- SrO2 (Immm), +2% uniaxial strain along [100]: r²SCAN strain energy Es 1.563 meV/atom, stress along the uniaxial loading direction (positive for tension) 1.718 GPa
- Zn4Se3Te (Cm): r²SCAN directional harmonic mean hole mass ⟨1/mh*⟩⁻¹ 0.316 mₑ, largest normal-mode wavenumber at the simulation cell's Brillouin-zone center 212.1 cm-1
- NbIrNiZn (I-4m2): SevenNet-l3i5 (machine-learned potential) ΔEf -0.4 eV atom⁻¹
- LaCo2Ge2 (I4/mmm): LDA density of electronic states g(E) within roughly 0.4 eV on either side of the Fermi level 0.893 states/eV per atom